Computed values

* hafnium(IV) telluride (P63mc), pressurized to 4.5 GPa: r²SCAN+D3(BJ) unit cell dimension a 3.848 Å, cell parameter along the c axis 12.97 Å, D_calc 8.660 g/cm^3, average nearest-neighbor distance ⟨d_NN⟩ 2.838 Å, min. Hf–1NN distance 2.835 Å, first-shell Hf bond distance (max.) 2.845 Å
* TiTaGaC (P-3m1): MACE-MPA-0 (machine-learned potential) enthalpy of formation -0.68 eV atom⁻¹
* In2Al2PAs3 (P-4m2): PET-MAD-S 1.6+D3(BJ) (machine-learned potential) V/N 24.5 Å³/atom
* Zr2PtCuAl4 (Amm2): r²SCAN+SOC theoretical VBM–CBM gap 0.00 eV
* BaSr2CaO4 (Cmmm), -2.4% equibiaxial strain in (001): HSE06+BSE index of refraction n at a wavelength of 589 nm accounting for electron-hole attraction 2.101
* Hg2Ge2N3As (C2): LDA V/N 15.5 Å³/atom
* Sr2AgO2I (R-3m), at the lattice parameters of Sr2AgO2Br: HSE06 theoretical VBM–CBM gap 3.77 eV
* ZrCu5Sb (P4/mmm): r²SCAN+SOC density of states N(E) averaged over approximately E_F ± 0.2 eV 0.585 states/eV per atom
* TaGaSeCl4 (C2): vdW-DF2 (remark: doubtful) average electron effective mass 2.41 m0
* Sc2NiZn (P4/mmm): HSE06 density of states N(E) averaged over approximately E_F ± 0.2 eV 0.512 states/eV per atom
* AuSn2 (C2/m): PBEsol density of states N(E) averaged over approximately E_F ± 0.2 eV 0.416 states/eV per atom, ħω_p (directional average) 7.250 eV, direction-averaged ρλ 10.13 10⁻¹⁶ Ω m²
* Ag4Zn2Si2Se3S5 (P1): HSE06 (remark: doubtful: it includes the strain energy of another functional's geometry) mixing energy relative to Ag2ZnSiS4 and Ag2ZnSiSe4 in the Pmn21 structure -0.236 meV per atom
* Cu3In2 (C2/m): PET-OMAD-S (machine-learned potential) (remark: doubtful: it relaxed to a cell whose proportions differ from the given one's by over 8%) G_H 17.53 GPa, Young's modulus (Voigt–Reuss–Hill average) 48.97 GPa, Voigt-Reuss-Hill Poisson ratio ν_VRH 0.397, longitudinal sound velocity v_l (polycrystalline) 3.450 km s⁻¹, polycrystalline transverse sound velocity 1.428 km s⁻¹, Debye temperature (elastic) 190.0 K
* PtPdAgAl (P4mm): PET-OMat-S (machine-learned potential) V/N 15.5 Å³/atom
* IrSbP (P21/c), +3% equibiaxial strain in (001): PBEsol (remark: without LO-TO splitting) highest-frequency Γ mode without LO–TO splitting 437 cm-1
* BaGeAs2O8 (C2/m), -3% equibiaxial strain in (001): evGW@r²SCAN theoretical VBM–CBM gap 6.93 eV